Calculated properties

formula, system, functional, remark, kinetic energy of the NH3 along the normal (at 23.8 fs) [eV], kinetic energy of the NH3 along the normal (at 49.3 fs) [eV], kinetic energy of the NH3 along the normal (at 79.3 fs) [eV]
"β-Si3N4(0001) with 6.0 NH2 and 6.0 NH per nm², then modified (added HF: 1.3 per nm²)", "recoil ejection of NH3 from the surface, kick along the outward normal to the group NH3 as a whole, which has no covalent bonds to the surface and whose N lies 0.64 Å below the highest atom, 1.50 nm² cell at 0 K, one trajectory after a recoil of 0.4487 eV", r2SCAN molecular dynamics, "may be off, as the trajectory didn't conserve energy well", 0.39, 0.29, 0.21